{"formula": "Ba3SnS4", "sg": "Pmm2", "xc": "r2SCAN and r2SCAN+rVV10", "n (E ∥ a)": 2.617, "refractive index for light polarized along the b axis": 2.404, "nc": 2.384}